Task: estimate the MACE-MPA-0+D3(BJ) (machine-learned potential) result for In4Te2SeS (space group No. 156).
Answer: bulk elastic modulus 23 GPa